Calculated properties

compound  space group  case  method  remark  surface energy per unit area [J/m²]  lab value
HgBe2Te3  Imm2  (130) surface  r2SCAN+rVV10  -  0.54  -
Bi2TiO5  Cmc21  (110) surface  r²SCAN  -  0.77  -
Ga2Zr(1 1 8)  I41/amd, tetragonal  -  r²SCAN  -  1.42  -
copper dinitrate(02-21)  R-3, rhombohedral  -  r2SCAN+U+rVV10  -  0.18  -
Sm2Pr3Ge3(10-12)  P63/mcm, hexagonal  -  GGA-PBEsol  -  1.01  -
Ti3Mo2Tc2  R-3m  (01-15) surface  r²SCAN  -  2.94  -
BaIr2P2  I4/mmm  (001) surface  r2SCAN+rVV10  -  0.87  -
Th2KO2(0 0 1)  I4/mmm, tetragonal  -  r2SCAN+rVV10  -  0.37  -
Ga31AuAs8P24(01-12)  R3m, rhombohedral  -  r²SCAN  -  0.81  -
Te15SeO48(2-1-13)  R-3, rhombohedral  -  r²SCAN  may be polar  1.58  -
hcp cobalt metal(10-11)  -  -  r²SCAN  -  2.46  Co (β (HCP), P63/mmc): mean surface energy = 2.1 J/m²
GaSi3C3N(0 1 3)  Pm, monoclinic  -  r²SCAN  -  2.63  -